DFT results

Br substituting for Te (site 2 of 6) in Be3CdZn2Te6 [P3m1] (1 in 24) was studied in r2SCAN, where its lattice constant a equals 4.185 Å, its lattice constant c equals 21.02 Å, its mean distance from the doped site to its 4 nearest neighbours equals 2.644 Å and its change in volume per atom equals -0.092 %.
Within MS0, Hf substituting for V in tetragonal scheelite BiVO4 [I41/a] (1 in 4) (remark: doubtful: it includes the strain energy of another functional's geometry) is found to have a substitution energy of -0.94 eV.
Within HSE06, a (100) slab of Sr2Cu2Zn intermetallic [Immm] (6.3 Å film) is found to have a density of states within about 0.2 eV of the Fermi level of 0.529 states/eV per atom.
Within Stillinger-Weber (force field), Hg3ZnSe4 (mercury zinc selenide) [I-42m] is found to have a shear modulus (Hill average) of 20.86 GPa, a Young's modulus (Hill average) of 55.56 GPa, an elastic constant C11 of 76.47 GPa, an elastic constant C12 of 44.19 GPa, an elastic constant C13 of 44.54 GPa and an elastic constant C33 of 76.45 GPa.
A neutral Se-on-S antisite (site 4 of 5) in Cd2Zn4S5Se [Cm] (36-atom cell, from the pure elements) was studied in HSE06, where its formation energy equals 0.12 eV.
TaW3Mo4 intermetallic [P2/m] was studied in PBEsol, where its transverse speed of sound in a polycrystal equals 3.016 km/s and its elastic Debye temperature equals 400.3 K.
Neutral V_Mg in MgZn4 intermetallic [C2/m] (30-atom cell) was studied in N12, where its density of states within about 0.4 eV of the Fermi level equals 0.324 states/eV per atom.
Within HSE06+D3(BJ), Be substituting for B (site 3 of 5) in Ga3B5N7As [R3m] (20% Be) is found to have a density of states within about 0.4 eV of the Fermi level of 0.106 states/eV per atom.
Within vdW-DF-cx, a (110) slab of ScPdCuSn intermetallic [F-43m] (9.1 Å film) is found to have a calculated band gap of 0.00 eV.
The (11-20) surface of RbIrTe2 [R-3m] (10.3 Å film) was studied in TASK, where its ionization potential equals 2.95 eV.
Within HSE06, Hf5TaC2 (hafnium tantalum carbide) [P3m1] is found to have a density of states within about 0.4 eV of the Fermi level of 0.556 states/eV per atom.
Within OFR2, neutral V_Sc (14-fold site) in Mg5Sc3 intermetallic [I4/mmm] (32-atom cell, Mg-rich) (remark: doubtful: it includes the strain energy of another functional's geometry) is found to have a formation energy of 1.21 eV.